Computed values

| Compound | Symmetry | Functional | Remark | Result |
|---|---|---|---|---|
| Ni2 Y4 Zn3 | P2/m | r2SCAN | metallic, and in good metals electrons carry most of the heat | B/G ratio 2.23; longitudinal acoustic velocity 4.23 km/s; transverse acoustic velocity 2.24 km/s; average sound velocity 2.51 km/s; Debye temperature 272 K; κ_min 0.65 W/(m·K) |
| Cd1 Cr1 In1 S4 | Imma | r2SCAN | - | electron effective mass for density of states calculations 1.5 m_0; 300 K effective density of conduction-band states NC 4.6e+19 per cm³; energy separation to the next conduction band of the same spin 0.00 eV; mh 1.5 m_0; mdh* 2.8 m_0; valence-band effective DOS at 300 K 1.2e+20 per cm³ |
| Ge1 Se2 Sr1 | C2/c | r²SCAN+rVV10 | - | absolute value of eQV_zz/h at the germanium nucleus 50.6 MHz; Ge NQR frequency ν_NQR (highest line) 8.31 MHz; EFG Vzz (Se) 16.6 ×10²¹ V/m²; selenium electric field gradient (EFG) asymmetry parameter 0.80 |
| LaCoRh2Ga4 | R-3m | r2SCAN | - | logarithmic volume derivative of the magnetic moment 3.72; bulk modulus of elasticity 111 GPa |